{"formula": "PbCd3Se3Te", "sg": "Pmm2, orthorhombic", "case": "(010)-plane biaxial strain: +1.5%", "xc": "PBEsol", "strain-induced change in total energy [meV/atom]": 2.190, "average in-plane normal stress (+ tensile, − compressive) [GPa]": 0.742}
{"formula": "BaMgC2O6", "sg": "R-3, rhombohedral", "case": "at the lattice parameters of SrMgC2O6", "expt.": "unstrained BaMgC2O6 (norsethite, R32): refractive index 1.515 (single crystal, at 589 nm, along c, natural)", "xc": "r2SCAN", "lowest zone-center optical phonon frequency (negative if imaginary) [cm-1]": 60.22, "mean electronic dielectric constant ε∞": 2.750, "zero-frequency electronic refractive index (directional average)": 1.658, "linear birefringence (e-ray index minus o-ray index)": -0.175}